Holes in the valence band of BaY6Si3B6O24F2 (P3m1, trigonal) was studied in r2SCAN with spin–orbit coupling (remark: The holes are so heavy that they may hop rather than move in bands, which the calculation assumes), where its 600 K Seebeck coefficient when doped to 1e+18 carriers per cubic centimeter equals 855 μV K⁻¹, its 600 K Seebeck coefficient when doped to 1e+19 carriers per cubic centimeter equals 657 μV K⁻¹, its 600 K Seebeck coefficient when doped to 1e+20 carriers per cubic centimeter equals 458 μV K⁻¹ and its 600 K Seebeck coefficient when doped to 1e+21 carriers per cubic centimeter equals 258 μV K⁻¹.

mercury(II) tellurite (P-1, triclinic) was studied in DFT-r2SCAN, where its optical dielectric constant equals 4.76, its lattice contribution to the permittivity ε_latt equals 12.8, its index of refraction (n) equals 2.18, its Δn equals 0.054, its sub-bandgap reflectance equals 0.138 and its electronic polarizability α_e equals 10.6 Å³ per formula unit.